tetragonal intermetallic Ti5In11 (P4mm), zinc atom occupying an indium lattice site (site 6 of 7), 1 in 22 by DFT-LDA (remark: doubtful: it includes the strain energy of another functional's geometry) → ΔE_sub 0.03 eV
ZnO (I4cm), (110) surface, 9.0 Å film by r2SCAN meta-GGA → surface energy per unit area 1.08 J m⁻²